Simulation summary

* MoNi₈ (space group I4/mmm), (100)-oriented surface, 3.7 Å film: DFT (r2SCAN) work function 4.50 eV
* Nb₂IrCo₃ (space group P6₃/mmc), (101̄0)-oriented surface, 4.1 Å film: DFT (r2SCAN) work function 4.02 eV
* CoGa2 (space group Cmcm), (001) surface, 12.1 Å film: vdW-DF work function 4.11 eV
* Pd2Au6Al, (100) film, about 14 Å thick (on the ordered crystal's own axes), with Pt for the outermost Au: DFT (r2SCAN) work function 5.11 eV
* TaNbVW, (110) film, about 11 Å thick: hybrid DFT (HSE06) work function 4.83 eV
* Y2PtIn (space group P4/mmm), (110) surface, 10.0 Å film: HISS work function 3.39 eV
* Ru₂Co₅, (0001)-oriented film, about 14 Å thick ({111} on the underlying cubic axes), with Cu for the outermost Ru: DFT-PBEsol work function 4.87 eV
* MnRhSb (space group F-43m), (110) surface, 6.4 Å film: hybrid DFT (HSE06) work function 4.38 eV
* Ir, (0001)-oriented film, about 13 Å thick, with Pd for the outermost Ir: TASK work function 4.46 eV
* CoCuAl (space group P21/m), (100) surface, 11.5 Å film: hybrid DFT (HSE06) work function 4.46 eV
* BaHg₂ (space group Imma), (110)-oriented surface, 10.8 Å film: DFT-PBEsol work function 2.95 eV
* Y2RhSi2 (space group P4/mbm), (100) surface, 6.5 Å film: N12 work function 3.15 eV
* LaIrSbO (space group P4/nmm), (101)-oriented surface, 7.6 Å film: r2SCAN+D3(BJ)-ATM work function 3.70 eV
* TaSn₃S₈ (space group C2/m), free-standing 2D crystal, 2 layers: DFT (LDA) work function 5.75 eV
* ZrVSb (space group I4/mmm), (001)-oriented surface, 14.3 Å film: DFT-PBEsol work function 3.37 eV
* CaAu₂GaAl, (100)-oriented film, about 8 Å thick, with Zn for the outermost Al: HSEsol+SOC work function 3.80 eV
* Co₂NiCu (space group R3m), (112̄0)-oriented surface, 7.4 Å film: DFT-PBEsol work function 4.47 eV
* KGa (space group Pnma), (010)-oriented surface, 8.9 Å film: DFT-PBEsol work function 2.02 eV
* UFeAs₂ (space group P4/nmm), (100)-oriented surface, 3.9 Å film: PBEsol+SOC work function 4.50 eV
* PtFeO₂ (space group R3̄m), (112̄0)-oriented surface, 5.6 Å film: DFT-PBEsol (remark: doubtful) work function 4.84 eV
* MgSc2Ir (space group P4/mmm), (110) surface, 8.8 Å film: hybrid DFT (HSE06) work function 3.67 eV
* ZrTaSi (space group P4/nmm), (100)-oriented surface, 3.8 Å film: DFT (r2SCAN) work function 3.74 eV
* HfPdAu₂ (space group Pmmn), (001)-oriented surface, 20.0 Å film: DFT (LDA) work function 4.94 eV
* TiTaO₄ (space group P2/c), (001)-oriented surface, 7.5 Å film: DFT-PBEsol work function 3.87 eV